r²SCAN predicts that NaLiPd (space group Pnma, No. 62) has a width of the spectral range with hyperbolic behavior of 0.00 eV, a CIE 1976 a,b chroma of 8, a L* colour parameter of 78, a CIE a* of 4, a color coordinate b* of 7 and a minimum plasma frequency over polarization directions of 1.91 eV.